Computed values

* dysprosium oxide [Ia-3, #206], Co at an interstitial site, defect formation energy minimized over growth conditions: r²SCAN with HSE06 band edges formation energy in the +4 charge state with the Fermi level at the valence band maximum -4.32 eV, formation energy in the +3 charge state with the Fermi level at the valence band maximum -4.19 eV, formation energy in the +2 charge state with the Fermi level at the valence band maximum -2.96 eV, formation energy in the +1 charge state with the Fermi level at the valence band maximum -0.18 eV, formation energy in the 0 charge state with the Fermi level at the valence band maximum 4.02 eV, formation energy in the -1 charge state with the Fermi level at the valence band maximum 8.58 eV
* high-temperature clinoenstatite (magnesium metasilicate), Al on the Mg site, 4e site at (0, 0.1, 0.25), most favorable growth conditions for the defect: r²SCAN with HSE06 band edges formation energy in the +1 charge state with the Fermi level at the valence band maximum -3.65 eV, formation energy in the -1 charge state with the Fermi level at the valence band maximum 7.85 eV